First-principles data

Formula	Space group	Case	Functional	Result
orthorhombic Cu2 Ga1 Pt5	Pbam, No. 55	-	r2SCAN meta-GGA	a-axis lattice constant 5.396 Å; b-axis lattice constant 10.71 Å; unit-cell parameter c 3.937 Å
monoclinic Br6 Ge1 Mn2	C2/m, No. 12	Cu<sub>Mn</sub>, 1 in 8	r²SCAN+rVV10	a-axis lattice constant 16.72 Å; b-axis lattice constant 3.882 Å; unit-cell parameter c 7.780 Å; mean dopant–neighbour distance over the 6 closest atoms 2.624 Å; volume change per atom -0.387 %
CaWO4	I41/a	Mg substituting for Ca, 25% Mg	HSE06 hybrid DFT	a-axis lattice constant 5.197 Å; unit-cell parameter c 11.20 Å; mean dopant–neighbour distance over the 8 closest atoms 2.361 Å; volume change per atom -4.234 %
monoclinic ordered PbSe<sub>0.375</sub>Te<sub>0.625</sub>	P2/m, No. 10	Sb<sub>Te</sub> (site 1 of 3), 1 in 10	r2SCAN meta-GGA	a-axis lattice constant 9.003 Å; b-axis lattice constant 6.403 Å; unit-cell parameter c 10.12 Å; mean dopant–neighbour distance over the 6 closest atoms 3.166 Å; volume change per atom -0.527 %
VCr8	I4/mmm	-	r2SCAN meta-GGA	a-axis lattice constant 8.533 Å; unit-cell parameter c 2.842 Å; crystallographic density D<sub>x</sub> 7.493 g/cc; ⟨d<sub>NN</sub>⟩ 2.441 Å; separation of the closest pair of atoms 2.418 Å
L12 FePd<sub>3</sub>	Pm-3m, No. 221	Sb<sub>Fe</sub>, 11.1% Sb	r2SCAN meta-GGA	a-axis lattice constant 3.879 Å; mean dopant–neighbour distance over the 12 closest atoms 2.793 Å; volume change per atom 1.467 %
Sc6CoAg2	Amm2	Zr substituting for Sc (site 2 of 4), 1 in 18	r2SCAN meta-GGA	a-axis lattice constant 3.415 Å; b-axis lattice constant 14.29 Å; unit-cell parameter c 7.688 Å; mean dopant–neighbour distance over the 2 closest atoms 2.551 Å; volume change per atom -0.190 %
orthorhombic Al1 Nb2 Ru6 Ti3	Pmm2, No. 25	-	r2SCAN meta-GGA	a-axis lattice constant 3.103 Å; b-axis lattice constant 6.151 Å; unit-cell parameter c 9.241 Å
triclinic F5 Li3 O1 V1	P1, No. 1	-	DFT (PBEsol)	a-axis lattice constant 4.955 Å; b-axis lattice constant 4.958 Å; unit-cell parameter c 5.182 Å
cubic Ga2 La5 Ru3	I2<sub>1</sub>3, No. 199	Al<sub>Ga</sub>, 1 in 8	r2SCAN meta-GGA	a-axis lattice constant 9.909 Å; mean dopant–neighbour distance over the 3 closest atoms 2.622 Å; volume change per atom 0.218 %
trigonal In2 N1 P1	P3m1, No. 156	C<sub>N</sub> (site 1 of 3), 1 in 9	r2SCAN meta-GGA	a-axis lattice constant 3.828 Å; unit-cell parameter c 19.27 Å; mean dopant–neighbour distance over the 4 closest atoms 2.237 Å; volume change per atom 0.162 %
tetragonal Al2 Au1 Ti1	P4/mmm, No. 123	Zr<sub>Ti</sub>, 25% Zr	r2SCAN meta-GGA	a-axis lattice constant 4.088 Å; unit-cell parameter c 3.863 Å; mean dopant–neighbour distance over the 12 closest atoms 2.881 Å; volume change per atom 2.747 %